DFT results

| Crystal | Symmetry | System | Theory | Remark | ¹⁷O A-tensor eigenvalue of smallest magnitude [MHz] | Oxygen-17 hyperfine interaction tensor eigenvalue with the middle absolute value [MHz] | ¹⁷O A-tensor eigenvalue of largest magnitude [MHz] | Core contribution to the ¹⁷O Fermi contact term [MHz] |
|---|---|---|---|---|---|---|---|---|
| HfO2 | Pca21 | Mg on Hf's site next to a vacancy of O, charge +1, spin 1/2, on the O site with 3 Hf at a mean 2.10 Å, about C1 symmetry, nucleus: O with 3 Hf at 2.09 to 2.12 Å, 2.62 Å from the atom with the most spin | DFT-HSE06 | this charge is never the stable one; the electron may be partly the host's own | -0.02 | -0.23 | -16.2 | 4.17 |